Calculated properties

formula; space group; experiment; theory; ΔHf [eV atom⁻¹]
CdSeO4; Pmn2_1; CdSeO4 (phase not stated): formation enthalpy = -151.3 kcal/mol (298 K); r2SCAN meta-GGA; -1.0